Simulation summary

Cu2ZnGeSe4 (001) [I-42m] covered by La4Ti3O12 (10-14) [R-3] by r2SCAN+rVV10 -> interface separation energy 0.699 J m⁻², closest atomic contact across the interface 1.90 Å
Cr2AlC (0001) [P63/mmc] covered by YbSi2 (10-11) [P6/mmm] by r2SCAN+rVV10 -> interface separation energy 3.72 J m⁻², closest atomic contact across the interface 2.31 Å, ΔΦ (YbSi2 relative to Cr2AlC) -0.554 eV